Computed values

At the PBEsol on HSE06 geometries level, Be on Al's site next to Zr on Al's site in wurtzite AlN (space group P63mc) (charge +1, spin 1/2, about C1 symmetry, nucleus: N with 3 Al at 1.88 to 1.89 Å, with the most spin) shows a ¹⁴N Fermi contact hyperfine constant of 15.3 MHz, a dipolar hyperfine coupling T of ¹⁴N (A∥ = A_iso + 2T) of 28.0 MHz, a ¹⁴N nuclear quadrupole coupling constant of 4.52 MHz and a Voronoi spin population of the atom of 0.611 electrons.